monoclinic Ag1 F11 Ni1 Sb1 Xe1 (space group C2/c, No. 15)
functional: r2SCAN
site magnetic moment (max.): 1.65 μ_B
net magnetization: 0.00 T
energy of the lowest non-ferromagnetic order relative to the ferromagnetic state: -24 meV per magnetic atom

rhombohedral Co7 Pt6 (space group R-3m, No. 166)
functional: r2SCAN
site magnetic moment (max.): 2.15 μ_B
net magnetization: 1.11 T
absolute DOS spin polarization at EF: 69 %
energy of the lowest non-ferromagnetic order relative to the ferromagnetic state: 39 meV per magnetic atom

Ti2AlC MAX phase (space group P63/mmc, No. 194)
functional: linear response in r²SCAN
electron-phonon mass enhancement parameter λ at the r2SCAN level: 0.16

monoclinic Ba2 Ni1 O5 Pd1 (space group P2/m, No. 10)
functional: r²SCAN+U
calculated density: 6.34 g/cm3
energy above the convex hull of competing phases: 69 meV/atom
density of states at the Fermi level: 0.20 per eV per atom

rhombohedral B1 W3(11-20) surface (space group R-3c, No. 167)
functional: r2SCAN
surface energy: 3.04 J/m^2

tetragonal B1 O8 P1 Zr2 (space group I-4, No. 82)
functional: HSE06
computed E_gap: 4.82 eV

tetragonal Cs1 Si1 (space group I41/acd, No. 142)
functional: SCAN
calculated density: 3.57 g/cm3

triclinic Ca2 La2 O5 (space group P-1, No. 2)
functional: r2SCAN
volume: 15.6 Å^3/atom

monoclinic Be1 Mg1 O3 Zn1 (space group Cc, No. 9)
functional: r2SCAN
heat of formation: -2.46 eV/atom

tetragonal B2 Fe5 Si1(211) surface (space group I4/mcm, No. 140)
functional: PBEsol
surface energy: 2.87 J/m^2

triclinic Bi2 Cu1 In1 O6 (space group P1, No. 1)
functional: r²SCAN+rVV10
heat of formation: -1.27 eV/atom

monoclinic Mg1 N3 Re1 (space group P21, No. 4)
functional: r2SCAN
shear modulus G: 26 GPa
elastic modulus (E): 68 GPa